Task: estimate the PBE result for Si3Ge5 in Amm2.
Answer: volume 22.4 Å³/atom

Task: estimate the PET-OMat-S (machine-learned potential) result for a neutral missing selenium atom (v_Se) (next to 1 Mo and 2 W) in MoW₂NbSe₈ in Pmm2 (pure-element reservoirs, 24-atom supercell) (remark: doubtful: it includes the strain energy of another functional's geometry).
Answer: defect formation energy 3.14 eV